DFT results

transition-state theory on optB88-vdW//r²SCAN+rVV10 predicts that tetrakis(dimethylamido)hafnium adsorbed on a full inhibitor layer of trimethylamine (bound by NMe3 → C3H8N* + ½ H2; 3.2 per nm²), less one molecule per cell, on clean Ru(0001) (slab cell with a surface area of 1.57 nm²) (remark: not checked against measurements; with estimated vibrations) has an activation energy of non-dissociative desorption at 250 °C (Arrhenius) of 1.07 eV, a log10 of the molecular desorption rate constant in s⁻¹ at 150 °C of 6.4, a log10 of the molecular desorption rate constant in s⁻¹ at 250 °C of 8.8 and a log10 of the molecular desorption rate constant in s⁻¹ at 350 °C of 10.4. transition-state theory on ωB97M-V//r²SCAN+rVV10 predicts that HfI4 adsorbed on a full inhibitor layer of bis(dimethylamino)dimethylsilane (bound by SiMe2(NMe2)2 + H* → SiC4H12N* + C2H7N; 2.1 per nm²) on a-SiO2 (4.1 OH/nm²) (slab cell with a surface area of 1.45 nm²) (remark: not checked against measurements; one patch of a glass that a learned potential made; the slab has a lower form; with estimated vibrations) has an activation energy of non-dissociative desorption at 250 °C (Arrhenius) of 1.15 eV, a log10 of the molecular desorption rate constant in s⁻¹ at 150 °C of 4.9, a log10 of the molecular desorption rate constant in s⁻¹ at 250 °C of 7.5 and a log10 of the molecular desorption rate constant in s⁻¹ at 350 °C of 9.3.